R3m InGaZnO4 with Ti substituted for 6.25% of the In atoms (7.7×10²⁰ cm⁻³), crystal with Ga and Zn in separate layers, periodic array of neutral dopants, at the undoped r2SCAN lattice, no spin-orbit coupling by TASK on r2SCAN geometries (remark: not checked against measurements; dopant states pin the Fermi level, so the carrier count is an estimate) -> mean energy of the third-lowest Ti d level in the conduction band (above the valence band edge) 5.58 eV, bottom of the third-lowest Ti d level in the conduction band (above the valence band edge) 5.50 eV, top of the third-lowest Ti d level in the conduction band (above the valence band edge) 5.80 eV, filling of the third-lowest Ti d level in the conduction band 0.0 %, share on Ti of the third-lowest Ti d level in the conduction band 55 %